IGZO (InGaZnO4), primary knock-on oxygen atom, layered, Ga/Zn-ordered structure, axes b < a < c, bonded to 3 In and 1 Zn, 182-atom cell at 0 K, kicked along [0.04 1 0.49], 31° from pointing at a bonded neighbour, on a line that passes 1.1 Å from the O atom 2.6 Å ahead, one trajectory after a recoil of 20.6 eV by r²SCAN molecular dynamics (remark: may be off, as a trajectory didn't conserve energy well) → displacement of the primary knock-on atom from its lattice site at 2.85 fs 0.44 Å, displacement of the primary knock-on atom from its lattice site at 4.29 fs 0.65 Å, displacement of the primary knock-on atom from its lattice site at 5.77 fs 0.85 Å, displacement of the primary knock-on atom from its lattice site at 8.19 fs 1.10 Å, displacement of the primary knock-on atom from its lattice site at 12.29 fs 1.39 Å, displacement of the primary knock-on atom from its lattice site at 19.16 fs 1.84 Å